{"compound": "monoclinic SnHgCu2S3Se", "space_group": "No. 8", "system": "I incorporated on the Se sublattice (ISe), sublattice concentration 1/4", "method": "PBEsol", "remark": "doubtful: it includes the strain energy of another functional's geometry", "substitutional energy [eV]": 0.4}
{"compound": "Bi3SbS3Te3", "space_group": "Cm", "system": "I substituting for S (next to 3 Bi), 1 in 9", "method": "LDA", "substitutional energy [eV]": 0.0}
{"compound": "tetragonal Mo3Ta", "space_group": "No. 123", "system": "vanadium incorporated on the Mo sublattice (site 1 of 4), sublattice concentration 1/24", "method": "PET-OMat-S (machine-learned potential)", "substitutional energy [eV]": 0.3}
{"compound": "cubic FeTiBa2O6", "space_group": "No. 225", "system": "Zr incorporated on the Ti sublattice (ZrTi), sublattice concentration 1/4", "method": "GAM", "remark": "doubtful: it includes the strain energy of another functional's geometry", "substitutional energy [eV]": -1.1}
{"compound": "tetragonal Al3CuNiCo", "space_group": "No. 99", "system": "Fe incorporated on the Ni sublattice (FeNi), sublattice concentration 1/4", "method": "PBEsol", "substitutional energy [eV]": 0.6}
{"compound": "2H-NbSe2", "space_group": "P63/mmc", "system": "Zr substituting for Nb, 1 in 8", "method": "rVV10", "remark": "doubtful: the cells may differ in a second way, such as a distortion that only some of them made, so their differences needn't come from the stated change", "substitutional energy [eV]": -0.8}
{"compound": "triclinic HfCu2S2Se", "space_group": "No. 2", "system": "Br incorporated on the Se sublattice (BrSe), sublattice concentration 1/4", "method": "r²SCAN", "substitutional energy [eV]": 1.2}
{"compound": "monoclinic Ge6Si5C", "space_group": "No. 6", "system": "As incorporated on the Ge sublattice (AsGe) (site 2 of 6), sublattice concentration 1/12", "method": "MACE-MPA-0 (machine-learned potential)", "substitutional energy [eV]": -0.1}
{"compound": "chalcopyrite-type zinc germanium phosphide", "system": "Rh incorporated on the Ge sublattice (RhGe), sublattice concentration 1/10", "method": "PBEsol", "remark": "doubtful", "substitutional energy [eV]": 0.8}
{"compound": "monoclinic AlGaP2", "space_group": "No. 5", "system": "In incorporated on the Al sublattice (InAl) (site 2 of 3), sublattice concentration 1/9", "method": "HSE06", "remark": "doubtful: it includes the strain energy of another functional's geometry", "substitutional energy [eV]": 1.0}
{"compound": "trigonal AlGa2N3", "space_group": "No. 157", "system": "In incorporated on the Ga sublattice (InGa) (site 1 of 2), sublattice concentration 1/12", "method": "PBEsol", "substitutional energy [eV]": 1.6}
{"compound": "monoclinic AlIn6P7", "space_group": "No. 5", "system": "Pb incorporated on the In sublattice (PbIn) (site 3 of 3), sublattice concentration 1/12", "method": "PET-OMat-S (machine-learned potential)", "substitutional energy [eV]": 1.3}
{"compound": "L12 Cu3Au", "system": "Pt incorporated on the Cu sublattice (PtCu), sublattice concentration 1/24", "method": "HSE06", "substitutional energy [eV]": -0.4}
{"compound": "monoclinic Sb4Se3", "space_group": "No. 12", "system": "P incorporated on the Se sublattice (PSe) (site 3 of 3), sublattice concentration 1/18", "method": "rev-vdW-DF2", "substitutional energy [eV]": 0.7}
{"compound": "Al2NP", "space_group": "P-4m2", "system": "O substituting for N, 1 in 8", "method": "SCAN+rVV10", "remark": "doubtful: it includes the strain energy of another functional's geometry", "substitutional energy [eV]": -2.0}
{"compound": "A15 chromium", "system": "substitutional Sb (SbCr) (14-fold site), sublattice concentration 1/32", "method": "r²SCAN", "substitutional energy [eV]": 1.4}